1. K2SnBrI3 [#71]: PBEsol electron effective mass 0.12 electron masses